Calculated properties

RhAlBr6 in #5 was studied in SevenNet-0+D3(BJ) (machine-learned potential), where its incompressibility equals 15 GPa.

Within MACE-MPA-0 (machine-learned potential), Ag2TiCrS4 in #10 is found to have an incompressibility of 48 GPa.

Within DFT-PBEsol, CuIn2 in Fm-3m is found to have an incompressibility of 70 GPa.

AlIn3S6 in Cm was studied in PET-OMat-S+D3(BJ) (machine-learned potential), where its incompressibility equals 22 GPa.

NbAl in #227 was studied in DFT-PBEsol, where its incompressibility equals 149 GPa.

Within PET-OMAD-S (machine-learned potential), GaVO4 in #63 is found to have an incompressibility of 99 GPa.

Cd2LaZn3 in #191 was studied in DFT-PBEsol, where its incompressibility equals 74 GPa.

LaPdSb in #216 was studied in DFT (LDA), where its incompressibility equals 94 GPa.

SrCdAsI in #166 was studied in rVV10, where its incompressibility equals 26 GPa.

Within DFT-PBEsol, WPt3 in #123 is found to have an incompressibility of 298 GPa.

Within MACE-MPA-0 (machine-learned potential), Zr6WPt in I4/mmm is found to have an incompressibility of 127 GPa.

Within PET-OMat-S+D3(BJ) (machine-learned potential), InGa5P5As in #156 is found to have an incompressibility of 75 GPa.